Simulation summary

transition-state theory on optB88-vdW//r²SCAN+rVV10 run on clean TiN(100), (1-ethyl-1,4-cyclohexadiene)(ethylbenzene)ruthenium adsorbed on a full inhibitor layer of trimethoxy(propyl)silane (bound by Si(nPr)(OMe)3 → SiC5H13O2* + CH3O*; 1.7 per nm²), 1.78 nm² periodic slab, gas held at 10 Pa (remark: not checked against measurements; its electronic state is in doubt; with estimated vibrations) finished: log10 of the equilibrium fractional coverage by the intact molecule at 250 °C, ignoring reactions = -7.5